Q: What does DFT (r2SCAN) give for the (112̄0) facet of Pb₂PF (R3̄m, #166) (d_slab = 8.3 Å)?
A: The electron affinity (EA) is 3.51 eV.

Task: estimate the SCAN result for the (110) facet of chalcopyrite CdGeAs₂ (I4̄2d, #122) (d_slab = 8.6 Å).
Answer: electron affinity (EA) 4.44 eV

Task: estimate the DFT (r2SCAN) result for the (001) facet of rutile-type CrO₂ (d_slab = 7.2 Å).
Answer: electron affinity (EA) 6.31 eV

Q: What does DFT (PBE) give for the (112̄0) facet of Al₂NP (P3m1, #156) (d_slab = 6.9 Å)?
A: The electron affinity (EA) is 3.74 eV.

Q: What does DFT-LDA give for a film with its surfaces parallel to the (0001) planes of AgCu₃O₂ (approximately 12 Å thick, indexed in the ordered unit cell, with S on the outermost O sites)?
A: The electron affinity (EA) is 4.41 eV.

Task: estimate the DFT-LDA result for an ultrathin sheet of HfPtSSe₃ (Pm, #6) (layer count 2) (remark: doubtful).
Answer: electron affinity (EA) 5.02 eV

Task: estimate the DFT-LDA result for the (010) facet of ordered Sc₀.₆Al₀.₄N (Immm, #71) (d_slab = 6.6 Å).
Answer: electron affinity (EA) 3.63 eV

Q: What does DFT (PBE) give for the (010) facet of YSc₄N₅ (Immm, #71) (d_slab = 6.9 Å)?
A: The electron affinity (EA) is 3.20 eV.

Task: estimate the PBE+D3(BJ) result for the (100) surface of In4AlP5 (I-4) (9.3 Å film).
Answer: electron affinity (EA) 3.32 eV

Task: estimate the PBEsol+D3(BJ) result for an ultrathin sheet of ordered Sn₀.₅Ge₀.₅SSe (C2/m, #12) (1-layer).
Answer: electron affinity (EA) 5.51 eV

Task: estimate the DFT (r2SCAN) result for the (0001) facet of corundum-type Lu₂S₃ (d_slab = 6.0 Å).
Answer: electron affinity (EA) 2.55 eV

Q: What does HSE06@PBE give for a sheet of Ga2SeS (R3m) (3 layers) (remark: doubtful)?
A: The electron affinity (EA) is 4.18 eV.

Task: estimate the DFT (PBEsol) result for a Se_Te center (next to 2 Bi and 1 Sb) in a sheet of BiSbTe₃ (sublattice concentration 1/12) (remark: doubtful).
Answer: electron affinity (EA) 4.63 eV

Task: estimate the PBE+D3 result for the (110) surface of Ag3Br2I (I4/mmm) (11.6 Å film).
Answer: electron affinity (EA) 3.89 eV

Q: What does PBE+D3 give for the (11-20) surface of CaGa2P2 (P63/mmc) (7.7 Å film)?
A: The electron affinity (EA) is 3.56 eV.

Q: What does DFT-LDA give for the (112̄0) facet of AgGaSbCl (R3m, #160) (d_slab = 4.4 Å)?
A: The electron affinity (EA) is 3.55 eV.